DFT results

We ran DFT (r2SCAN) on the Li(i) (q = 0) defect in orthorhombic TiRuSi (space group Pnma, orthorhombic) (24 atoms per supercell) (remark: doubtful: the average over energy may be far from the value at the Fermi level itself, and can even change the other way) and found that its DOS near E_F (about ±0.4 eV) is 0.431 states/eV per atom.
We ran DFT (r2SCAN) on orthorhombic Sc2Zn3Si (space group Fmmm, orthorhombic) and found that its DOS near E_F (about ±0.4 eV) is 0.511 states/eV per atom.
When Au substituting for In (4-fold site) in MgLa2Zn4In3 (space group C222) (1 in 9) is calculated with DFT-LDA, the DOS near E_F (about ±0.4 eV) is 0.484 states/eV per atom.
When the Br(Se) defect (8-fold site) in orthorhombic Pd3Se2 (space group Cmcm, orthorhombic) (substitution level 1/12) is calculated with r2SCAN+SOC, the DOS near E_F (about ±0.4 eV) is 0.569 states/eV per atom.